Simulation summary

| formula | space group | method | remark | result |
|---|---|---|---|---|
| Ir3Rh3Ca2B4 | #10 | r2SCAN meta-GGA | - | elastic constant C44 120 GPa; elastic constant C55 121 GPa; elastic constant C66 112 GPa; elastic constant C15 -0.3 GPa; elastic constant C25 -2.0 GPa; elastic constant C35 -4.4 GPa |
| C14H10BrNS | #2 | r²SCAN+rVV10 | - | elastic constant C11 15.9 GPa; elastic constant C12 9.6 GPa; elastic constant C13 10.1 GPa; elastic constant C22 17.6 GPa; elastic constant C23 10.5 GPa; elastic constant C33 18.3 GPa |
| PtFeNb6 | #200 | r2SCAN meta-GGA | - | elastic constant C11 382 GPa; elastic constant C12 104 GPa; elastic constant C44 70.9 GPa |
| Co3DyB2 | #191 | r2SCAN meta-GGA | - | elastic constant C11 407 GPa; elastic constant C12 100 GPa; elastic constant C13 134 GPa; elastic constant C33 343 GPa; elastic constant C44 145 GPa |
| SnAu2BaTe4 | #23 | r²SCAN+rVV10 | - | elastic constant C11 61.6 GPa; elastic constant C12 26.7 GPa; elastic constant C13 16.2 GPa; elastic constant C22 30.3 GPa; elastic constant C23 19.3 GPa; elastic constant C33 32.4 GPa |
| C6H16O4SSn | #2 | r²SCAN+rVV10 | - | elastic constant C11 18.5 GPa; elastic constant C12 4.2 GPa; elastic constant C13 4.3 GPa; elastic constant C22 34.7 GPa; elastic constant C23 11.6 GPa; elastic constant C33 22.2 GPa |
| CoLaF7 | #14 | r²SCAN+U | - | elastic constant C46 -17.2 GPa |
| Y4Ca | #87 | r2SCAN meta-GGA | - | elastic constant C11 53.0 GPa; elastic constant C12 23.4 GPa; elastic constant C13 22.9 GPa; elastic constant C33 57.8 GPa; elastic constant C44 29.5 GPa; elastic constant C66 21.6 GPa |
| CoNi2 | C2/m | r2SCAN meta-GGA | - | elastic constant C44 117 GPa; elastic constant C55 111 GPa; elastic constant C66 62.4 GPa; elastic constant C15 -12.3 GPa; elastic constant C25 -29.4 GPa; elastic constant C35 48.1 GPa |
| ScAu2NiO6 | #15 | r²SCAN+U | - | elastic constant C44 15.3 GPa; elastic constant C55 48.2 GPa; elastic constant C66 56.4 GPa; elastic constant C15 53.3 GPa; elastic constant C25 4.9 GPa; elastic constant C35 -1.9 GPa |
| Al2In4Ba3 | #12 | r2SCAN meta-GGA | - | elastic constant C11 59.0 GPa; elastic constant C12 19.6 GPa; elastic constant C13 19.7 GPa; elastic constant C22 79.4 GPa; elastic constant C23 22.5 GPa; elastic constant C33 64.6 GPa |
| CuLaSrTe3 | #63 | r²SCAN+rVV10 | elastically unstable | elastic constant C44 -0.5 GPa; elastic constant C55 23.1 GPa; elastic constant C66 29.3 GPa |
| Ga5FeTi | #123 | r2SCAN meta-GGA | - | elastic constant C11 199 GPa; elastic constant C12 40.4 GPa; elastic constant C13 79.8 GPa; elastic constant C33 176 GPa; elastic constant C44 57.0 GPa; elastic constant C66 45.7 GPa |
| Al2Ir2FeMnTi2 | #115 | r2SCAN meta-GGA | - | elastic constant C11 299 GPa; elastic constant C12 44.3 GPa; elastic constant C13 144 GPa; elastic constant C33 206 GPa; elastic constant C44 132 GPa; elastic constant C66 41.8 GPa |
| ScCo3Sr6O12 | #1 | r²SCAN+U | - | elastic constant C44 83.0 GPa; elastic constant C55 81.4 GPa; elastic constant C66 78.7 GPa; elastic constant C14 12.9 GPa; elastic constant C15 -2.1 GPa; elastic constant C16 -2.2 GPa |
| CaMg3GeN4 | Cm | r2SCAN meta-GGA | - | elastic constant C11 198 GPa; elastic constant C12 67.6 GPa; elastic constant C13 91.0 GPa; elastic constant C22 253 GPa; elastic constant C23 56.9 GPa; elastic constant C33 201 GPa |